r2SCAN+rVV10 run on non-polar orthorhombic (Pbcn) Hf0.5Zr0.5O2 with Lu on 6.25% of the cation sites and compensating vacancies on 1.56% of the O sites, stress-free, one quasi-random Hf15Zr15Lu2O63 cell finished: effective coordination number of O = 2.9, mean bond length at O sites = 2.091 Å
r2SCAN+rVV10 run on polar orthorhombic (Pca21) Hf0.5Zr0.5O2 with Al on 12.5% of the cation sites and F on 6.25% of the anion sites, stress-free, one quasi-random Hf14Zr14Al4O60F4 cell (remark: a more distorted form of the stress-free polar phase is lower) finished: effective coordination number of O = 3.2, mean bond length at O sites = 2.086 Å, effective coordination number of F = 2.3, mean bond length at F sites = 2.144 Å
r2SCAN+rVV10 run on monoclinic Hf0.5Zr0.5O2, space group P21/c, doped with calcium (9.38% of cation sites) and containing 4.69% compensating oxygen vacancies, cell and ions relaxed to zero stress, single Zr15Hf14Ca3O61 SQS cell finished: effective coordination number of O = 3.3, mean bond length at O sites = 2.133 Å
r2SCAN+rVV10 run on monoclinic Hf0.5Zr0.5O2, space group P21/c, doped with barium (6.25% of cation sites) and containing 3.12% compensating oxygen vacancies, on a (111) polar-phase template at -2% epitaxial strain, in its own energetically favored orientation, one Hf15Zr15Ba2O62 quasirandom configuration finished: effective coordination number of O = 3.2, mean bond length at O sites = 2.121 Å
r2SCAN+rVV10 run on polar orthorhombic Hf0.5Zr0.5O2 (space group 29) with cation-site Y at 6.25% and compensating O vacancies on 1.56% of the O sublattice, on a (111) polar-phase template at +2% epitaxial strain, in its own energetically favored orientation, one Hf15Zr15Y2O63 quasirandom configuration finished: effective coordination number of O = 3.3, mean bond length at O sites = 2.150 Å
r2SCAN+rVV10 run on antipolar orthorhombic (Pbca) Hf0.5Zr0.5O2 with C on 6.25% of the cation sites, stress-free, one quasi-random Hf15Zr15C2O64 cell finished: effective coordination number of O = 3.1, mean bond length at O sites = 2.051 Å
r2SCAN+rVV10 run on antipolar orthorhombic (Pbca) HfO2 with Al on 6.25% of the cation sites, Ti on 3.12% of the cation sites and compensating vacancies on 1.56% of the O sites, stress-free, one quasi-random Hf29Al2TiO63 cell finished: effective coordination number of O = 3.4, mean bond length at O sites = 2.108 Å
r2SCAN+rVV10 run on monoclinic Hf0.5Zr0.5O2, space group P21/c, doped with scandium (6.25% of cation sites) and containing 1.56% compensating oxygen vacancies, on a (001) polar-phase template at -2% epitaxial strain, in its own energetically favored orientation, one Hf15Zr15Sc2O63 quasirandom configuration finished: effective coordination number of O = 3.4, mean bond length at O sites = 2.112 Å
r2SCAN+rVV10 run on scandium and vanadium co-doped ZrO2, monoclinic P21/c polymorph, 6.25% and 6.25% of cation sites respectively, cell and ions relaxed to zero stress, single Zr28Sc2V2O64 SQS cell finished: effective coordination number of O = 3.2, mean bond length at O sites = 2.101 Å
r2SCAN+rVV10 run on polar orthorhombic Hf0.5Zr0.5O2 (space group 29) with cation-site Al at 18.8% and compensating O vacancies on 4.69% of the O sublattice, cell and ions relaxed to zero stress, single Hf13Zr13Al6O61 SQS cell finished: effective coordination number of O = 3.0, mean bond length at O sites = 2.059 Å
r2SCAN+rVV10 run on antipolar o-ZrO2 (Pbca) containing 3.12% La and 3.12% Y on a cation basis plus compensating V_O on 1.56% of the O sublattice, cell and ions relaxed to zero stress, single Zr30LaYO63 SQS cell finished: effective coordination number of O = 3.4, mean bond length at O sites = 2.151 Å
r2SCAN+rVV10 run on yttrium and phosphorus co-doped HfO2, monoclinic P21/c polymorph, 9.38% and 9.38% of cation sites respectively, cell and ions relaxed to zero stress, single Hf26Y3P3O64 SQS cell finished: effective coordination number of O = 2.8, mean bond length at O sites = 2.009 Å